DFT results

formula, space group, case, method, remark, result
BaH4O2Br2, C2/c, "neutral H vacancy (site 2 of 2), 36-atom cell, from the pure elements", LDA, doubtful: it includes the strain energy of another functional's geometry, formation energy 2.97 eV
yttrium disulfide(001) surface, P2₁/c, d_slab = 3.9 Å, TM, -, ionization energy 6.32 eV
Sr₂Pd₄P₃, I-4m2, "Te_P center (4-fold site), site fraction 1/15", r2SCAN+D3(BJ)-ATM, -, substitution energy 0.53 eV
Zr₂VN₂(110) surface, C2/m, d_slab = 4.1 Å, PBEsol, -, work function 3.05 eV
PBr5, Pbcm, "neutral P vacancy, 48-atom cell", optB86b-vdW, -, theoretical widest gap near the Fermi level 0.910 eV; theoretical gap between filled and empty levels 0.187 eV
Zr₄Pd₃PtSnGeSi₂, Cm, -, r²SCAN, -, hole mass (harmonic mean over directions) 0.527 m_e; energy of mixing from Zr4Pt4SnGeSi2 and Zr4Pd4SnGeSi2 in the Pm structure 0.790 meV/atom
HfTaS2Se2, Cm, "sheet, 1 layer", r2SCAN+D3(BJ), -, density of states within about 0.2 eV of the Fermi level 0.375 states/eV per atom
Cs₂Cu₃HfF₁₂, R-3m, "neutral Cuᵢ center, calculated in a cell of 36 atoms", HSE12s, not the ground state, theoretical gap between filled and empty levels 0.000 eV; net spin moment of the cell 5 μB; largest spin moment on one atom 0.879 μB
Ba₂AuP, R-3m, -, HSE06, -, lattice constant a 4.702 Å; lattice constant c 23.57 Å; density 5.547 g/cm³; mean distance to the nearest neighbour 3.273 Å; shortest distance between two atoms 3.187 Å
HfTiNbSn, P4mm, -, r²SCAN, -, volume 19.5 Å³ per atom
MgZrRhAl, F-43m, "neutral Rh_Mg center, calculated in a cell of 32 atoms", r2SCAN0, -, theoretical widest gap near the Fermi level 0.693 eV; theoretical gap between filled and empty levels 0.000 eV
Mg₂SSe(100) surface, Pmmn, d_slab = 9.4 Å, r²SCAN, -, electron affinity 3.43 eV